Calculated properties

With r2SCAN with a full core hole, we obtain for the O atom (of those within 4 Å) whose 1s level changes most at an O vacancy (charge 0) in a-In–Ga–Zn–O with cation ratio In:Ga:Zn = 1:4:1 (remark: such values missed their lab check; a learned potential made the glass; some sites may ionize in a larger cell; some sites include a lasting rearrangement of the glass) a variability (1 SD) of the shift in the intensity-weighted mean energy of the O K-edge absorption across 32 sites of 0.21 eV, an average defect-induced shift in the spectral centroid of the O K edge, same atom with and without the defect, for the 8 absorbing sites bonded to 3 Ga of -0.01 eV, a change in centroid energy of an atom's O K-edge absorption on introducing the defect, averaged over the 8 sites with a first coordination shell of 1 In and 2 Ga of -0.19 eV and a centroid shift of the O K-edge X-ray absorption, same atom with versus without the defect, mean over 3 sites bonded to 1 In, 1 Ga and 1 Zn of 0.06 eV.

Calculations on the O atom (of those within 4 Å) whose 1s level changes most at an O vacancy (charge +2) in a-In-Zn-O (cation ratio In:Zn = 1:5) with r2SCAN with half a core hole (remark: such values missed their lab check; a learned potential made the glass; some sites aren't minima in HSE06; some sites include a lasting rearrangement of the glass) yield a variability (1 SD) of the shift in the intensity-weighted mean energy of the O K-edge absorption across 25 sites of 0.28 eV, a change in centroid energy of an atom's O K-edge absorption on introducing the defect, averaged over the 3 sites with a first coordination shell of 2 In and 2 Zn of -0.27 eV, a change in centroid energy of an atom's O K-edge absorption on introducing the defect, averaged over the 11 sites with a first coordination shell of 1 In and 3 Zn of -0.13 eV and an average defect-induced shift in the spectral centroid of the O K edge, same atom with and without the defect, for the 9 absorbing sites bonded to 4 Zn of -0.09 eV.